## Ge(SiH3)3 → Ge(SiH3)2 + SiH3 (gas phase)
PBE0-D3(BJ)//ωB97X-D3(BJ) results
remark: not checked against measurements
energy required to break the bond at T = 0 K: 2.41 eV

## amorphous In-Zn oxide (In:Zn = 1:1), In atom (neighbours O at 2.01, 2.07, 2.11 and 2.14 Å; nearest metal In at 3.14 Å; 2.53 Å from the defect) at an O vacancy (charge +1; the missing O was bonded to 3 In and 1 Zn; nearest metals In at 2.1 Å, In at 2.5 Å, Zn at 2.6 Å, In at 2.9 Å and Zn at 3.4 Å)
LAK on r²SCAN geometries results
remark: not checked against measurements; a learned potential made the glass; it may ionize in a larger cell; the isotropic part lacks core polarization; this form is never the stable one in HSE06
Fermi contact term for ¹¹⁵In: 206 MHz
¹¹⁵In hyperfine interaction along the principal axis of weakest coupling: 188 MHz
¹¹⁵In A-tensor principal value (middle by absolute value): 193 MHz
A_max(¹¹⁵In) (hyperfine principal value of largest magnitude): 237 MHz

## AlN, Fe_{i}, charge q = 0, 2S = 2
PBEsol results
Fe-N bond length (3 nearest N atoms): 2.00 Å
Fe–N bond-stretching force constant (3 nearest N neighbours): 9.1 eV/Å²
Fe-Al bond length (3 nearest Al atoms): 2.26 Å
Fe–Al bond-stretching force constant (3 nearest Al neighbours): 7.6 eV/Å²
Fe–Al distance (4th to 6th nearest Al atoms): 2.31 Å
Fe–Al stretching force constant for the 4th to 6th nearest Al atoms: 7.1 eV/Å²

## additional copper atom in the amorphous TiSi2O6 matrix, in the +2 charge state, mean over the most stable site of each cell
r2SCAN results
remark: a learned potential made the glass
Bader effective charge of Cu, positive for electron loss: 1.23 e
M_tot: 1 μ_B

## interstitial O at the asymmetric 61.9° grain boundary (1 -5 5)/(-7 -1 1) (Σ17) in bcc Mo, site ranked 13 of 60 from the most stable by a learned potential, 0.71 solute atoms per nm²
r2SCAN results
remark: not checked against measurements
segregation energy E_seg, referenced to the lowest-energy site in bulk Mo (negative means segregation is favorable): -2.21 eV

## Sn-on-Ga substitutional defect near the amorphous HfO2/amorphous InGaZnO4 heterointerface, 3.3 Å from interface 1 in a-InGaZnO4, coordinated by 4 O
TASK results
remark: one site in one model; shallow levels aren't counted; includes a wider rearrangement of the stack
lowest-formation-energy charge state across the whole amorphous InGaZnO4 band gap: 1 e

## borosilicate glass with 4 B per 15 Si and one extra Mo atom, +1 charge state, average over supercells
DD-PBE0 on r²SCAN geometries results
remark: not checked against measurements; the glass is a bond-switching model
ΔE‡ for 10 Å migration from the lowest-energy site: 0.59 eV

## the reaction CH3N(CH)CH3* → N(CH3)2* + CH* on Al/Ni-terminated NiAl(110)
RPBE//rev-vdW-DF2 results
remark: not checked against measurements
reaction energy E_rxn, non-interacting separate adsorbates: -0.05 eV

## bare TiN(100), Si atom (in C3H9Si; bonded to 3 C, and to N of the surface) of the adsorbed product of the step SiMe3(NMe2) → SiMe3* + NMe2*, coverage 0.86 per nm²
RPBE ΔSCF on r²SCAN+rVV10 geometries results
remark: its lab check passed, but had no case like this; the product may have lower forms; the hole is probably overscreened in this small cell
Si 2p3/2 XPS peak position on a Fermi-referenced binding-energy scale calibrated with one measured line: 101.56 eV

## WS2, recoiling S atom, 2H polytype, bonded to 3 W, 150-atom cell at 0 K, at r2SCAN+rVV10's lattice, kicked about 3° off the line of one of its bonds, towards that neighbour, 3° from pointing at a bonded neighbour, 47° from the c axis, on a line that passes 0.1 Å from the W atom 2.4 Å ahead, one trajectory after a recoil of 17.2 eV
HSE06 on r²SCAN geometries results
remark: not checked against measurements
trajectory maximum of E_pot − E_pot(perfect crystal): 15.00 eV

## CpH adsorbed on Si-terminated TaSi2(10-12)
r²SCAN+rVV10//rev-vdW-DF2 results
remark: the same calculation in rev-vdW-DF2 missed its lab check on binding energies
harmonic Gibbs free energy of adsorption at 10 Pa and 200 °C: -0.10 eV
harmonic Gibbs free energy of adsorption at 10 Pa and 300 °C: 0.19 eV
harmonic Gibbs free energy of adsorption at 10 Pa and 400 °C: 0.47 eV

## adsorbed SiH3SiH2 on the Si-terminated (111) surface of C54-phase TiSi2 at a preadsorbed Si coverage of 8.8 atoms nm⁻², surface cell area 1.36 nm²
rev-vdW-DF2 results
remark: this method missed its lab check on clean surfaces
formation energy w.r.t. SiH4(g) + H2(g): -0.67 eV
weakening of adsorption relative to the clean surface (positive if weaker): -0.14 eV

## adsorbate-free Cu(111) surface, ordered monolayer of the thiol C18H38S (R-SH → RS* + ½ H2, R = octadecyl), 5.21 × 10¹⁴ molecules/cm², 2 per cell
r²SCAN+rVV10 on rev-vdW-DF2 geometries results
remark: not checked against measurements; without the metal adatoms that real thiolates bind
grafting energy per molecule from the vapour onto the ungrafted surface (favourable when negative): -2.86 eV

## bare Si(100) p(2x2) slab with tilted dimers, one impact of a neutral 35 eV Ar atom, projectile launched perpendicular to the surface, aimed to miss top-layer silicon by 1.79 Å and silicon 1.4 Å deep by 0.84 Å, 0 K substrate, depths taken from the highest host atom, negative above it
r²SCAN molecular dynamics results
remark: one trajectory, not a mean
total kinetic energy of the slab atoms after 1 fs: 0.00 eV
total kinetic energy of the slab atoms after 6 fs: 0.00 eV
total kinetic energy of the slab atoms after 11 fs: 0.01 eV
total kinetic energy of the slab atoms after 16.1 fs: 0.06 eV
total kinetic energy of the slab atoms after 21.3 fs: 0.36 eV
total kinetic energy of the slab atoms after 26.9 fs: 1.44 eV

## amorphous Si3N4 with 4.3 NH2 and 4.3 NH per nm², reaction NH2* + pyrrole → NC4H4* + NH3, 1.16 nm² cell
r²SCAN+rVV10 results
remark: its edge-sharing tetrahedra may be unusually reactive; one patch of a glass that a learned potential made; the slab has a lower form
newly formed Si-N bond length in the product: 1.78 Å

## Ru(0001) bearing 6.0 terrace Cl per nm², etch step *RuCl3 + *Cl → RuCl4(g) (the Ru is an adatom, and takes Cl from the terrace), 1.01 nm² surface cell
RPBE//r²SCAN+rVV10 results
remark: not checked against measurements; a structure isn't fully relaxed; the open-shell product is less sure
E_rxn to the isolated products: 2.04 eV
desorption energy of the volatile product: 2.40 eV

## the gas-phase reaction La(EtCp)3 → La(EtCp)2 + EtCp
PBE0-D3(BJ) results
remark: not checked against measurements
bond dissociation enthalpy (BDE) at 298 K: 403.0 kJ/mol
molar reaction entropy Δ_rS_m at 298 K and 1 bar: 213 J/(mol K)

## amorphous Ga2O3, O atom (bonded to 3 Ga at 1.86 to 2.16 Å), defect-free, quenched sample 4
LAK on r²SCAN geometries results
remark: such values missed their lab check; a learned potential made the glass
C_Q (e²qQ/h) of ¹⁷O: 3.21 MHz

## wz-GaN with a cation-site Sc concentration of 8.33%, (0001) film, in-plane biaxial strain -1%, a single quasi-random Ga44Sc4N48 configuration
LDA results
remark: the same calculation in r2SCAN+rVV10 missed its lab check
high-frequency dielectric constant perpendicular to the c axis: 5.72
electronic dielectric constant along [0001]: 5.96

## nitrogen solute at the Σ11[1-10](113) symmetrical tilt grain boundary in face-centered cubic iridium, solute coverage of one atom per 0.86 nm²
RPBE results
remark: only its sign in r2SCAN was checked against measurements
Rice-Wang strengthening energy per solute atom (positive = strengthening, negative = embrittling), solute left at its as-cleaved site: -2.96 eV

## fluorosilicate glass (SiOF) with 7 atomic percent fluorine (model composition Si36F8O68), reaction Si-F + HBr → Si-Br + HF of one molecule with one Si-F bond, at one 1.58 Å bond picked as typical, with the attacked Si bonded to F at 1.58, O at 1.60, O at 1.60 and O at 1.63 Å, and the leaving F to 1 Si, in the product
r²SCAN+rVV10 results
remark: the glass is a bond-switching model
Bader effective charge of the Si being attacked: 3.15 e
partial charge (Bader) on the molecule's Br: -0.68 e

## free-standing ZrO2 slab (parent phase: monoclinic P21/c, orientation: (110), cation layers: 10), clean surface
one-shot HSE06 on r²SCAN+rVV10 orbitals and geometries results
remark: not checked against measurements
surface energy (mean of both faces): 1.38 J m⁻²
E − E(bulk monoclinic P21/c): 330.7 meV per cation

## amorphous In-Zn-O with In:Zn = 1:5, In atom (neighbours O at 2.08, 2.17, 2.18, 2.23, 2.26 and 2.31 Å; nearest metal Zn at 2.85 Å; 4.32 Å from the defect) at an O vacancy (charge +1; the missing O was bonded to 2 In and 2 Zn; nearest metals Zn at 2.0 Å, In at 2.3 Å, Zn at 2.5 Å, In at 2.9 Å and Zn at 3.3 Å)
r2SCAN results
remark: a learned potential made the glass; it may ionize in a larger cell; this form is never the stable one in HSE06
s-orbital spin population in the atom's PAW sphere: 0.006 electrons
atomic p spin population (PAW sphere): 0.001 electrons
on-site d spin population (PAW sphere): 0.000 electrons

## amorphous In-Ga-Zn oxide (In:Ga:Zn = 4:1:1), O atom (bonded to 3 In and 1 Zn; 2.84 Å from the defect) at an O vacancy (charge +2; the missing O was bonded to 4 In; nearest metals In at 2.3 Å, In at 2.3 Å, In at 2.5 Å, In at 2.6 Å and Ga at 3.7 Å)
r2SCAN results
remark: not checked against measurements; a learned potential made the glass; without the cell's charged background, about 0.2 eV higher per unit of positive charge; with the core hole its sign may differ
initial-state O 1s core-level binding energy shift relative to the O average in the defect-free film: 0.70 eV
defect-induced initial-state shift in the O 1s binding energy of the same atom: 0.41 eV

## wz-Al0.67Sc0.33N with a cation-site Y concentration of 16.7%, (0001) film, in-plane biaxial strain -1%, a single quasi-random Al24Sc16Y8N48 configuration
LDA results
remark: not checked against measurements
static dielectric constant perpendicular to c at fixed strain: 10.95
ε33^S (static): 15.84

## isolated neutral As–Cs diatomic system, unrestricted formalism, lowest electronic state obtained
scalar-relativistic Hartree-Fock results
remark: unlike r2SCAN's
number of unpaired electrons (nα − nβ) at r = 0.45 Å: 2
number of unpaired electrons (nα − nβ) at r = 0.5 Å: 4
number of unpaired electrons (nα − nβ) at r = 2.4 Å: 2

## fluorine incorporated in place of oxygen in an amorphous In-Ga-O network (In-to-Ga ratio of 1 to 2), O site, d(O–Ga) = 1.89, 2.10 Å and d(O–In) = 2.21, 2.24 Å in the defect-free cell, EF = E_CBM, chemical potentials from ½F2 and ½O2
HSE06 results
remark: a learned potential made the glass; not checked against measurements; one site in one model; includes a lasting rearrangement of the glass
energy required to form the defect in charge state -1: 0.43 eV

## amorphous In-Zn-O with In:Zn = 2:1, In atom (neighbours O at 2.02, 2.05, 2.09 and 2.13 Å; nearest metal In at 3.22 Å; 2.42 Å from the defect) at an O vacancy (charge +2; the missing O was bonded to 3 In; nearest metals In at 2.2 Å, In at 2.4 Å, In at 2.6 Å, In at 3.2 Å and Zn at 3.3 Å)
r²SCAN ΔSCF results
remark: not checked against measurements; a learned potential made the glass; without the cell's charged background, about 0.2 eV higher per unit of positive charge
In 3d XPS binding energy shift vs. the mean over In atoms in the defect-free film: 0.40 eV

## the gas-phase dissociation Si(O)HMe → Si(O)Me + H
ωB97M-V//ωB97X-D3(BJ) results
remark: not checked against measurements
energy required to break the bond at T = 0 K: 3.58 eV

## monoclinic HfO2, Cu_{Hf}, spin-1/2 center with charge 0 and roughly C1 symmetry
r²SCAN on HSE06 geometries results
remark: a lower, rearranged state exists
total net spin on copper atoms: 0.00 electrons
total net spin on hafnium atoms: -0.03 electrons
total net spin on oxygen atoms: 1.03 electrons

## HfO2/SiO2 on Si(001), O atom (bonded to 2 Si at 1.59 to 1.67 Å with an angle of 138°; 1.6 Å from the defect's centre; 0.1 Å into the Si from the Si/SiO2 interface at the channel's lower face) at a Si dangling bond (backed by two Si and one O) (charge +1; 1.0 Å into the Si from the Si/SiO2 interface at the channel's lower face) in a stack
HSE06 ΔSCF results
remark: atoms' shifts narrowly missed their lab check; one small model of the interface
O 1s core-level shift relative to the same atom in the defect-free structure: 0.72 eV

## amorphous In-Ga-Zn oxide (In:Ga:Zn = 1:1:2), O atom (bonded to 1 In and 2 Ga; 2.69 Å from the defect) at an O vacancy (charge +2; the missing O was bonded to 2 Ga and 1 Zn; nearest metals Ga at 1.7 Å, Zn at 1.9 Å, Ga at 1.9 Å, Zn at 3.3 Å and In at 3.3 Å)
HSE06 on r²SCAN geometries results
remark: such values missed their lab check; a learned potential made the glass; the structure isn't a minimum in HSE06; includes a lasting rearrangement of the glass
C_Q (e²qQ/h) of ¹⁷O: 6.40 MHz